{"compound": "Sr₂Pd₃PtIn₄ intermetallic", "space_group": "P4̄m2", "method": "r²SCAN", "NN Pd–In separation [Å]": 2.64, "NN Pt–In separation [Å]": 2.69, "NN Sr–Pd separation [Å]": 3.40}
{"compound": "cesium sodium neptunium selenide (Cs₄NaNp₃Se₈)", "space_group": "R3̄m", "method": "r²SCAN+rVV10", "NN Np–Se separation [Å]": 2.86, "NN Na–Se separation [Å]": 3.02, "NN Cs–Se separation [Å]": 3.51}
{"compound": "silver cadmium gallium fluoride (Ag₂CdGaF₈)", "space_group": "P2/m", "method": "r²SCAN", "NN Ga–F separation [Å]": 1.90, "NN Cd–F separation [Å]": 2.18, "NN Ag–F separation [Å]": 2.21}
{"compound": "lanthanum nickel carbide (La₈Ni₂C)", "space_group": "C2/m", "method": "r²SCAN", "NN La–C separation [Å]": 2.61, "NN La–Ni separation [Å]": 2.76}
{"compound": "Y3Co2Ge7", "space_group": "Cmmm", "method": "r²SCAN", "NN Co–Ge separation [Å]": 2.28, "NN Y–Ge separation [Å]": 2.95}
{"compound": "ScMgAgSn intermetallic", "space_group": "Pmmm", "method": "r²SCAN", "NN Mg–Ag separation [Å]": 2.98, "NN Sc–Sn separation [Å]": 2.98}
{"compound": "TaFe₅Al₄ intermetallic", "space_group": "P4/mmm", "method": "r²SCAN", "NN Fe–Al separation [Å]": 2.50, "NN Ta–Fe separation [Å]": 2.61}
{"compound": "BaGeO₄Pb", "space_group": "P2₁2₁2₁", "method": "r²SCAN", "NN Ge–O separation [Å]": 1.74, "NN Pb–O separation [Å]": 2.25, "NN Ba–O separation [Å]": 2.63}